Computed values

B2NbO6Rb [Pmn21]
functional: r²SCAN
bulk modulus: 49 GPa

CrI3O9 [P63]
functional: r²SCAN
volume: 14.7 Å³/atom

FrIO4 [I41/a]
functional: r²SCAN
density: 5.01 g/cm³
energy above competing phases: 103 meV/atom

Cl3NPr2 [Ibam]
functional: GGA-PBE
density: 4.50 g/cm³
energy above competing phases: 9 meV/atom

BaNbS2 [P2/c]
functional: r²SCAN
largest atomic moment: 1.50 μB
magnetisation: 0.00 T

NaPZn [P4/nmm], gap: HSE06, wavelength: 589, thickness: 500
functional: r2SCAN with independent particles and HSE06's gap, at long wavelengths
long-wave refractive index by independent particles: 2.80
long-wave birefringence by independent particles: 0.158

AgCl6Cs2Gd [Fm-3m]
functional: r²SCAN
volume: 31.3 Å³/atom

Cs2F6LiSc [Fm-3m]
functional: r²SCAN
magnetic moment: 0.00 μB/atom

ZrCrB4 [Cmmm]
functional: r²SCAN
density: 5.70 g/cm³
energy above competing phases: -14 meV/atom
cohesive energy: 6.38 eV/atom
states at Fermi level: 0.22 per eV per atom

Cl6CsTl2 [F-43m]
functional: r²SCAN
largest atomic moment: 0.14 μB
magnetisation: 0.04 T
size of the spin polarisation at Fermi level: 97 %
lead of parallel spins over the best other order: 10 meV per magnetic atom

MoN4V3 [P63/mmc]
functional: GGA-PBE
theoretical band gap: 0.00 eV

Li13Sn5 [P-3m1]
functional: r²SCAN
bulk modulus: 31 GPa

AlBeNiSc [F-43m]
functional: GGA-PBE
density: 4.27 g/cm³
energy above competing phases: 95 meV/atom
cohesive energy: 4.43 eV/atom
states at Fermi level: 0.38 per eV per atom

B2C3Mo7 [C2/m]
functional: r²SCAN
density: 8.84 g/cm³
energy above competing phases: 54 meV/atom
cohesive energy: 6.43 eV/atom
states at Fermi level: 0.48 per eV per atom

RbLa2CuS6 [C2/m]
functional: r2SCAN+rVV10
formation energy: -1.59 eV/atom

TiSBr [F-43m], double counting: following, kelvin: 600
functional: PBEsol+DMFT at 600 K, paramagnetic
paramagnet's gap by DMFT: 0.0 eV
mass enhancement by DMFT: 1.5
electronic heat capacity coefficient γ by DMFT, per formula unit: 14.8 mJ/(mol K²)
paramagnet's largest lasting local moment along one axis by DMFT: 0.4 μB
largest instantaneous local moment along one axis by DMFT: 1.53 μB

Ti2BN [Cmcm]
functional: r²SCAN
formation energy: -1.45 eV/atom

O5Ru2 [C2/c]
functional: r2SCAN+rVV10
formation energy: -1.07 eV/atom

sodium vanadium oxyphosphate (NaVO(PO4)) [Cc]
functional: a test of r2SCAN's magnetic order (no splitting calculated)
mean altermagnetic splitting in HSE06: 0.000 eV

LiCaC2N [Cm]
functional: r²SCAN
formation energy: -0.55 eV/atom

Cs2GeI6 [Fm-3m]
functional: HSE
theoretical least direct gap: 0.09 eV

AuF4Tl [P4/mbm]
functional: r²SCAN
theoretical band gap: 1.67 eV

AlAs2Cs2Na [Ibam]
functional: GGA-PBE
volume: 32.5 Å³/atom

YCo4Ga [Cmmm]
functional: r²SCAN
formation energy: -0.24 eV/atom